DFT results

At the GGA-PBEsol level, Ni8Al3B (No. 89) shows a computed E_gap of 0.0 eV.
According to optB86b-vdW, Mg4CuGa (No. 97) has a cell volume per atom of 19 Å³ per atom.
At the GGA-PBEsol level, RbCs2TeH (No. 123) shows a heat of formation of -0.7 eV atom⁻¹.
At the r²SCAN level, NiCuAs2 (No. 164) shows a cell volume per atom of 15 Å³ per atom.
At the WC level, SnGeSeTe (P4mm) (at 3 GPa) shows a cell volume per atom of 26 Å³ per atom.
According to AM05, Ga2Al (P4/mmm) has an avg. Fermi velocity vF of 10.72 10⁵ m/s.
According to GGA-PBEsol, Cd5PbSe6 (No. 12) has a cell volume per atom of 23 Å³ per atom.
At the HSE level, Sc2Ga (No. 139) shows a computed E_gap of 0.0 eV.